Computed values

When CrNbC2 in P-6m2 is calculated with DFT (PBE), the cell volume per atom is 10 A^3/atom.